Computed values

- gas-phase abstraction Cu(iPr-amd) + CH3 → Cu(CH3CH(CH2)NC(CH3)NCH(CH3)CH3) + CH4, iPr-amd: N,N'-diisopropylacetamidinate: ωB97X-D3(BJ) Hirshfeld charge on the Cu in the first product 0.43 e, C-H distance (new bond in the second product) 1.10 Å, C-H Mayer bond order (new bond in the second product) 1.00, Hirshfeld charge on the C in the second product -0.17 e
- gas-phase abstraction Cu(iPr-amd) + OH → Cu(CH3CH(CH2)NC(CH3)NCH(CH3)CH3) + H2O, iPr-amd: N,N'-diisopropylacetamidinate: ωB97X-D3(BJ) Hirshfeld charge on the Cu in the first product 0.43 e, O-H distance (new bond in the second product) 0.96 Å, O-H Mayer bond order (new bond in the second product) 1.00, Hirshfeld charge on the O in the second product -0.33 e